First-principles data

H/Si(001)-(2×1), reaction PH3(g) + H* → PH2* + H2(g) (exchange with a surface group; the two bonds swap partners) at a surface Si atom, 2.36 nm² cell / RPBE//r²SCAN+rVV10 (remark: not checked against measurements) / transition-state energy relative to the adsorbed state 2.09 eV / relative energy of the transition state (zero = separated reactants) 2.30 eV / reverse activation barrier measured from the adsorbed final state 2.33 eV / max(E$_j$ − E$_i$) over all states i and later states j of the reaction path, including the desorbed state 2.30 eV
amorphous SiO$_2$ with a methylated surface, used as a model of SiOCH, having 2.8 Si-CH$_3$ and 1.4 OH per square nanometer, reaction OH* + imidazole → N2C3H3* + H2O, 1.45 nm² cell / HSE06-D3(BJ)//r²SCAN+rVV10 (remark: r2SCAN+rVV10 missed its lab check on barriers; one patch of a glass that a learned potential made; the slab may have a lower form) / ΔE‡ (from the adsorbed state) 2.47 eV / ΔE$_{TS}$ (vs. separated reactants) 1.34 eV
a-Si$_3$N$_4$ with 4.3 NH$_2$/nm² and 4.3 NH/nm², reaction CH3O3S* + H2 → MeSO3H + H* at a full inhibitor layer of methanesulfonic acid (bound by MeSO3H + NH2* → CH3SO3* + NH3; 3.4 per nm²), 1.16 nm² cell / optB88-vdW//r²SCAN+rVV10 (remark: r2SCAN+rVV10 missed its lab check on layers' densities and losses; its edge-sharing tetrahedra may be unusually reactive; one patch of a glass that a learned potential made; the slab has a lower form) / ΔE‡ (from the adsorbed state) 2.24 eV / ΔE$_{TS}$ (vs. separated reactants) 2.14 eV / ΔE, separated reactants → adsorbed products 0.95 eV / ΔE$_{rxn}$ (separated reactants → separated products) 1.71 eV / desorption energy of the gaseous by-product 0.76 eV
a-HfO$_2$ with a surface OH coverage of 6.7 per nm², reaction C3H7Cl2Si* + H* → C3H8 + Cl2Si* at a full inhibitor layer of trichloro(propyl)silane (bound by Si(nPr)Cl3 + H* → SiC3H7Cl2* + HCl; 2.5 per nm²), 1.19 nm² cell / rev-vdW-DF2//r²SCAN+rVV10 (remark: r2SCAN+rVV10 missed its lab check on layers' densities and losses; a lower path may exist; one patch of a glass that a learned potential made) / barrier height 2.31 eV
Ge(111), with one H on each top Ge atom, reaction Ge-H* + SiMe3(NMe2) → Ge-SiMe3* + HNMe2 (ligand exchange on a hydrogen-ended surface), 1.25 nm² cell / r²SCAN+rVV10 (remark: not checked against measurements) / transition-state energy relative to the adsorbed state 1.07 eV / relative energy of the transition state (zero = separated reactants) 0.66 eV / reverse activation barrier measured from the adsorbed final state 1.02 eV / max(E$_j$ − E$_i$) over all states i and later states j of the reaction path, including the desorbed state 1.07 eV
H-passivated Si(001)-2×1, except at the reaction site, with a single subsurface C atom just below that site, reaction SiH2Cl2(g) → SiH2Cl* + Cl* (dissociative adsorption) at the two atoms of one dimer (bare Si and bare Si), 2.36 nm² cell / HSE06-D3(BJ)//r²SCAN+rVV10 (remark: r2SCAN+rVV10 missed its lab check on barriers) / transition-state energy relative to the adsorbed state 0.00 eV / relative energy of the transition state (zero = separated reactants) -0.63 eV / reverse activation energy 2.08 eV / maximum uphill energy along the reaction pathway, from any state to any later one 0.00 eV
clean Si(001)-2×1 with a single Sb atom immediately beneath the site, reaction BH3(g) → BH2* + H* (dissociative adsorption) at the two atoms of one dimer (bare Si and bare Si), 2.36 nm² cell / r²SCAN+rVV10 (remark: this method missed its lab check on barriers; a barrierless path may exist) / transition-state energy relative to the adsorbed state 0.09 eV / relative energy of the transition state (zero = separated reactants) -1.95 eV / reverse activation energy 0.02 eV
a-Al$_2$O$_3$ with a surface OH coverage of 7.2 per nm², reaction PH3 → PH2* + H* (with the H going to the surface's O), 1.11 nm² cell / ωB97M-V//r²SCAN+rVV10 (remark: r2SCAN+rVV10 missed its lab check on barriers; includes a surface proton's move; one patch of a glass that a learned potential made; other bonds change too; the slab has a lower form) / ΔE‡ (from the adsorbed state) 1.48 eV
H/Si$_{0.5}$Ge$_{0.5}$(100)-(2×1) (two H per dimer, one on each atom), reaction Ge-H* + HfCl4 → Ge-Cl* + HfHCl3, 1.22 nm² cell / r²SCAN+rVV10 (remark: this method missed its lab check on barriers; one random arrangement of the alloy) / ΔE‡ (from the adsorbed state) 1.21 eV / ΔE$_{TS}$ (vs. separated reactants) 0.70 eV
bare TiN(100), reaction toluidine → C7H8N* + H* (by C-H scission, on the surface's metal atoms; toluidine = p-toluidine), 1.16 nm² cell / optB88-vdW//r²SCAN+rVV10 (remark: r2SCAN+rVV10 missed its lab check on barriers) / ΔE‡ (from the adsorbed state) 1.62 eV / ΔE$_{TS}$ (vs. separated reactants) 0.15 eV
a-TiO$_2$ with a surface OH coverage of 4.1 per nm², reaction C5H13O2Si* + H2O → C5H14O3Si + H* at a full inhibitor layer of trimethoxy(propyl)silane (bound by Si(nPr)(OMe)3 + H* → SiC5H13O2* + CH4O; 2.0 per nm²), 1.46 nm² cell / HSE06-D3(BJ)//r²SCAN+rVV10 (remark: r2SCAN+rVV10 missed its lab check on layers' densities and losses; one patch of a glass that a learned potential made; the reference surface relaxed to a lower form) / ΔE‡ (from the adsorbed state) 1.78 eV / ΔE$_{TS}$ (vs. separated reactants) 0.99 eV / ΔE, separated reactants → adsorbed products 0.20 eV / ΔE$_{rxn}$ (separated reactants → separated products) 1.47 eV / desorption energy of the gaseous by-product 1.27 eV